DFT results

At the r²SCAN level, a substitutional Ga impurity at the Pd site (Ga(Pd)) (site 2 of 3) in tetragonal PdSe (P42/m) (1-in-16 replacement) shows an electronic density of states near the Fermi level (within about 0.4 eV) of 0.171 states/eV per atom.
According to HSE, triclinic Co6TaW3 (P1) (remark: doubtful: it includes the strain energy of another functional's geometry) has a formation energy of 0.50 eV per atom.
At the r²SCAN level, the (100) face of tetragonal NbPd4 (I4/m) (t_film = 15.6 Å) shows a surface energy γ of 2.10 J/m².
At the HSE level, a substitutional Au impurity at the Ru site (Au(Ru)) in tetragonal AsGeRu2Sr (I4mm) (1-in-10 replacement) shows a substitution energy of 0.72 eV.
At the LDA level, a neutral C interstitial in Y2ScZn (P4mm) (32-atom cell) shows an electronic density of states near the Fermi level (within about 0.4 eV) of 1.242 states/eV per atom.
According to GGA-PBEsol, the (10-10) face of hexagonal Ga3MnY2 (P63/mmc) (t_film = 9.5 Å) has a net magnetization of 0.46 μB per atom.
According to PET-OMat-S (machine-learned potential), tetragonal MoTaW2 (P4mm) has a formation energy of -0.11 eV per atom.
According to r²SCAN, a neutral interstitial H atom (H(i)) in orthorhombic Al9TaTi2 (Fmmm) (supercell size: 36 atoms) has a greatest distance moved by any host atom of 0.066 angstrom.
At the DD-r2SCANH level, a substitutional N impurity at the O site (N(O)) (2-fold site) in orthorhombic MgO3V (Cmcm) (1-in-24 replacement) shows a calculated largest energy gap near the Fermi level of 4.865 eV, a calculated gap between the highest occupied and lowest unoccupied levels of 4.865 eV, a net spin magnetic moment per cell of 7 μB and a maximum atom-resolved spin moment of 0.804 μB.
According to r²SCAN, the (010) surface of Fe2Pt3Al (Cmmm) (11.7 Å film) has a net magnetization of 1.17 μB per atom.
According to LDA, the (11-20) face of trigonal CNSn2Zr4 (P-3m1) (t_film = 6.6 Å) has a calculated Eg of 0.00 eV.
According to GGA-PBEsol, the (010) face of monoclinic Ag2CdGeSe3Te (Cm) (t_film = 12.6 Å) has a surface energy γ of 0.37 J/m².
According to HSE, a substitutional I impurity at the S site (I(S)) (site 3 of 3) in rhombohedral S7SeSn3Ti (R3m) (1-in-14 replacement) (remark: doubtful: it includes the strain energy of another functional's geometry) has a substitution energy of 0.42 eV.
According to r²SCAN, a neutral Ir vacancy in Sc2IrPt (Cmmm) (32-atom cell) has an average outward relaxation of the first-neighbor shell around the defect of -0.036 angstrom and a greatest distance moved by any host atom of 0.037 angstrom.
According to AM05, a substitutional Ga impurity at the Al site (Ga(Al)) (next to 6 Ag and 4 Al) in monoclinic Ag7Al5Y (C2) (1-in-10 replacement) (remark: doubtful: it includes the strain energy of another functional's geometry) has a substitution energy of 0.02 eV.
At the GGA-PBEsol level, a film with its surfaces parallel to the (0001) planes of In3Rh2 (thickness ≈ 11 Å, Cd substituted for the outermost In) shows a work function of 3.99 eV.
According to vdW-DF-cx, a substitutional W impurity at the Ti site (W(Ti)) in hexagonal HfN4TiZr2 (P-6m2) (1-in-4 replacement) has an electronic density of states near the Fermi level (within about 0.4 eV) of 0.320 states/eV per atom.
At the r2SCAN+SOC level, the (100) face of tetragonal Mo5Nb2Ta (I4/mmm) (t_film = 9.0 Å) shows an electronic density of states near the Fermi level (within about 0.2 eV) of 0.733 states/eV per atom.
According to GGA-PBEsol, InSn3 (I4/mmm) has a calculated Eg of 0.00 eV.
According to LDA, the (100) face of tetragonal NbW (P4/nmm) (t_film = 11.3 Å) has an electronic density of states near the Fermi level (within about 0.2 eV) of 0.819 states/eV per atom.
According to GGA-PBEsol, the (100) face of tetragonal BiInSn (I4mm) (t_film = 3.6 Å) has a work function of 4.01 eV.
At the HSE level, a substitutional Ge impurity at the N site (Ge(N)) (5-fold site) in tetragonal IN3Rb2 (P4/mbm) (1-in-12 replacement) shows a cell parameter a of 6.540 angstrom, a c lattice constant of 8.236 angstrom, an average distance from the dopant atom to the nearest neighboring atom of 1.806 angstrom and a per-atom volume change ΔV/V0 of 7.139 %.
At the vdW-DF-cx level, a neutral missing Mg atom (v(Mg)) (site 1 of 3) in hexagonal Mg7Sb (P-6m2) (Mg-rich environment, 48 atoms per supercell) (remark: doubtful: it includes the strain energy of another functional's geometry) shows an E_f of 0.93 eV.
At the GGA-PBEsol level, the (010) face of monoclinic BrLiO2Po (P21/m) (t_film = 8.2 Å) shows a surface energy γ of 0.41 J/m².